DFT results

We ran r2SCAN+rVV10 on ThBa₂S₆ [P4₂/nmc, tetragonal] (remark: without LO-TO splitting) and found that its highest Γ-point phonon frequency is 500 cm-1.

When β-indium monoselenide [P6₃/mmc, hexagonal] (T/K = 600) is calculated with r2SCAN+rVV10, the median v_g (heat carriers, lowest-κ direction) is 0.98 km s⁻¹ and the median heat-carrier lifetime in the least thermally conductive direction is 42 ps.